| formula | space group | method | remark | mixing enthalpy with respect to I-42m RbTl2NbSe4 and I-42m RbTl2TaSe4 [meV atom⁻¹] |
|---|---|---|---|---|
| NbTaTl4Rb2Se8 | P-42m | LDA | doubtful: the cell and its end members may not have kept one structure | 0.057 |